First-principles data

r2SCAN, harmonic predicts that Si3 Y1 (space group No. 63) has a lowest optical phonon frequency ω_opt(Γ) in r2SCAN (< 0 if imaginary) of 28 cm⁻¹, a r2SCAN maximum zone-center phonon frequency without the nonanalytic correction of 455 cm⁻¹, a lowest phonon frequency at cell-doubling wave vectors from r2SCAN (negative values denote imaginary modes) of -67 cm⁻¹, a frequency of the leading phonon instability in r²SCAN (negative, 0 if no mode is unstable) of -67 cm⁻¹ and a highest r2SCAN phonon frequency of 457 cm⁻¹.

r2SCAN+rVV10 gives Co2Ta9S6 (space group P-62m) a theoretical density of 10.74 g/cm3, an E_coh per atom of 6.92 eV per atom and a total DOS at the Fermi energy of 0.367 per eV per atom.

r2SCAN+rVV10 gives Au1 Y1 (space group No. 63) an E_f of -0.9 eV per atom.

r2SCAN meta-GGA predicts that rock-salt LaO (space group Fm-3m) has a K0 of 135 GPa.

r2SCAN meta-GGA gives an Au1 Cu4 Er1(1 1 1) slab (space group No. 216) (remark: on the Er side of (111), O next to Er, H to Cu and Er) a kinetic barrier to dissociation of surface-bound H2O with the r2SCAN meta-GGA of 0.30 eV, an EFS(H2O dissociation, adjacent fragments, r²SCAN) of -1.85 eV and a DFT-r2SCAN transition-state energy for bond cleavage in H2O of -0.689 eV.

HSE06 hybrid DFT gives As10 Br18 Hg19 (space group No. 2) a theoretical minimum direct energy gap of 1.91 eV and a theoretical band gap with SOC of 1.82 eV.

RPBE gives the (010) surface of AgMg2InSe4 (space group Cm) (remark: relaxed again to a volume 9% larger than its try's) a ΔE_H (RPBE) of 0.94 eV.

r2SCAN+rVV10 predicts that Cu1 Ga1 Ge1 Te4 (space group No. 82) has a volume per atom of 29 Å3/atom.

r2SCAN meta-GGA predicts that the (11-1) surface of Pb2WO5 (space group C2/m) has a VBM depth below vacuum of 5.7 eV.

r2SCAN meta-GGA gives a Ni1 Rh1 Y3(1 0 2) slab (space group No. 11) (non-spin-polarized) (remark: perhaps lowered by a distortion) a surface energy per unit area of 1.1 J m-2.

r2SCAN meta-GGA gives a Dy1 Ge2 Pt2(1 0 2) slab (space group No. 139) (remark: perhaps lowered by a distortion) a surface energy per unit area of 0.9 J m-2.

r2SCAN meta-GGA predicts that Ni1 Si2 Y1 (space group No. 63) has an E_f of -0.9 eV per atom.